First-principles data

Calculations on Y3AgO6 (space group P-1) (temp. 600 K) with r2SCAN yield a 50% quantile of the κL-weighted phonon frequency distribution of 60 cm-1 and a 90% quantile of the κL-weighted phonon frequency distribution of 200 cm-1.
With r2SCAN, we obtain for MgZnO2 (space group I-42d) (temp. 300 K) a 50% quantile of the κL-weighted phonon frequency distribution of 70 cm-1 and a 90% quantile of the κL-weighted phonon frequency distribution of 164 cm-1.
Calculations on CuMgInTe3 (space group Cm) (at 300 K) with r2SCAN+rVV10 yield a 50% quantile of the κL-weighted phonon frequency distribution of 30 cm-1 and a 90% quantile of the κL-weighted phonon frequency distribution of 62 cm-1.
Calculations on CuNiGaF6 (space group P-31c) (temp. 300 K) with r2SCAN+U yield a 50% quantile of the κL-weighted phonon frequency distribution of 55 cm-1 and a 90% quantile of the κL-weighted phonon frequency distribution of 240 cm-1.
With r2SCAN+rVV10, we obtain for Al2BiP (space group I-42d) (at 300 K) a 50% quantile of the κL-weighted phonon frequency distribution of 32 cm-1 and a 90% quantile of the κL-weighted phonon frequency distribution of 64 cm-1.
Calculations on Ba3Mn2HfO9 (space group P63/mmc) (at 600 K) with r2SCAN+U yield a 50% quantile of the κL-weighted phonon frequency distribution of 58 cm-1 and a 90% quantile of the κL-weighted phonon frequency distribution of 248 cm-1.
Calculations on W2Te3Se (space group Pm) (at 600 K) with r2SCAN+rVV10 yield a 50% quantile of the κL-weighted phonon frequency distribution of 43 cm-1 and a 90% quantile of the κL-weighted phonon frequency distribution of 91 cm-1.
Calculations on LaMnO4 (space group I4_1/amd) (temp. 600 K) with r2SCAN+U yield a 50% quantile of the κL-weighted phonon frequency distribution of 62 cm-1 and a 90% quantile of the κL-weighted phonon frequency distribution of 163 cm-1.
With r2SCAN, we obtain for Y2ScInS6 (space group R3) (temp. 600 K) a 50% quantile of the κL-weighted phonon frequency distribution of 42 cm-1 and a 90% quantile of the κL-weighted phonon frequency distribution of 115 cm-1.
With r2SCAN, we obtain for YAsP4 (space group P21/m) (at 600 K) a 50% quantile of the κL-weighted phonon frequency distribution of 60 cm-1 and a 90% quantile of the κL-weighted phonon frequency distribution of 129 cm-1.
Calculations on Sr3ZnON2 (space group P4/mmm) (temp. 300 K) with r2SCAN yield a 50% quantile of the κL-weighted phonon frequency distribution of 74 cm-1 and a 90% quantile of the κL-weighted phonon frequency distribution of 174 cm-1.
With r2SCAN+rVV10, we obtain for Ba4ZrAs4 (space group P4_2/nmc) (temp. 600 K) a 50% quantile of the κL-weighted phonon frequency distribution of 27 cm-1 and a 90% quantile of the κL-weighted phonon frequency distribution of 75 cm-1.
With r2SCAN+rVV10, we obtain for RbAuTe (space group Pmma) (temp. 300 K) a 50% quantile of the κL-weighted phonon frequency distribution of 26 cm-1 and a 90% quantile of the κL-weighted phonon frequency distribution of 141 cm-1.
With r2SCAN, we obtain for Sr2HoSbO6 (space group P21/c) (at 300 K) a 50% quantile of the κL-weighted phonon frequency distribution of 59 cm-1 and a 90% quantile of the κL-weighted phonon frequency distribution of 170 cm-1.
With r2SCAN+rVV10, we obtain for Ba8Te4Se3S (space group R-3m) (temp. 300 K) a 50% quantile of the κL-weighted phonon frequency distribution of 40 cm-1 and a 90% quantile of the κL-weighted phonon frequency distribution of 81 cm-1.
Calculations on SrCuP2O7 (space group P2_1/c) (temp. 300 K) with r2SCAN yield a 50% quantile of the κL-weighted phonon frequency distribution of 53 cm-1 and a 90% quantile of the κL-weighted phonon frequency distribution of 160 cm-1.
With r2SCAN+rVV10, we obtain for Rb2CoS2 (space group Ibam) (temp. 300 K) a 50% quantile of the κL-weighted phonon frequency distribution of 34 cm-1 and a 90% quantile of the κL-weighted phonon frequency distribution of 105 cm-1.
Calculations on Y2MnPdO6 (space group P2_1/c) (temp. 600 K) with r2SCAN+U yield a 50% quantile of the κL-weighted phonon frequency distribution of 64 cm-1 and a 90% quantile of the κL-weighted phonon frequency distribution of 218 cm-1.
With r2SCAN, we obtain for BiIn2IrO8 (space group Cmmm) (temp. 600 K) a 50% quantile of the κL-weighted phonon frequency distribution of 68 cm-1 and a 90% quantile of the κL-weighted phonon frequency distribution of 193 cm-1.
With r2SCAN, we obtain for MnP-type PtGe (space group Pnma) (at 300 K) a 50% quantile of the κL-weighted phonon frequency distribution of 45 cm-1 and a 90% quantile of the κL-weighted phonon frequency distribution of 101 cm-1.
Calculations on BaSrZnS3 (space group Pnma) (temp. 300 K) with r2SCAN+rVV10 yield a 50% quantile of the κL-weighted phonon frequency distribution of 45 cm-1 and a 90% quantile of the κL-weighted phonon frequency distribution of 112 cm-1.
Calculations on CsTe2O6 (space group R-3m) (temp. 300 K) with r2SCAN yield a 50% quantile of the κL-weighted phonon frequency distribution of 72 cm-1 and a 90% quantile of the κL-weighted phonon frequency distribution of 276 cm-1.
With r2SCAN, we obtain for LaSnSbO6 (space group P312) (temp. 600 K) a 50% quantile of the κL-weighted phonon frequency distribution of 70 cm-1 and a 90% quantile of the κL-weighted phonon frequency distribution of 254 cm-1.
Calculations on BaGe2P2 (space group P42mc) (at 600 K) with r2SCAN yield a 50% quantile of the κL-weighted phonon frequency distribution of 30 cm-1 and a 90% quantile of the κL-weighted phonon frequency distribution of 88 cm-1.